Computed values

gas-phase reaction Nb(NMe2)5 + H2 → NbH(NMe2)4 + HNMe2 | PBE0-D3(BJ) (remark: not checked against measurements) | ΔH(298 K) of reaction: 43.9 kJ mol⁻¹ | reaction entropy ΔSr (298 K, 1 bar): 89 J/(mol K)
α-quartz SiO2 (No. 154), Vac_O center, spin magnetic moments of 0 and 1 μB in charge states +2 and +1, respectively | DD-r2SCAN (remark: one charge is never the lowest (negative U); such values missed their lab check) | vertical emission energy for recombination of a conduction band electron with the defect in charge state +2: 2.59 eV | vertical absorption energy for exciting an electron from the defect at charge +1 to the conduction band: 8.08 eV | Eem^vert (h⁺ capture, initial q = +1): 2.50 eV | vertical absorption energy for exciting a valence band electron to the defect at charge +2: 7.99 eV